crystal	system	method	remark	electrostatic potential offset Δφ of the upper layer relative to the lower (averaged over atomic positions) [mV]
stack of two identically oriented WSi2N4 monolayers in the AbBcBbA BcCaCcB arrangement	vertical pressure Pz = 1 GPa, site labels in bottom-up order, uppercase anions	rev-vdW-DF2 with spin-orbit coupling	not checked against measurements	168.9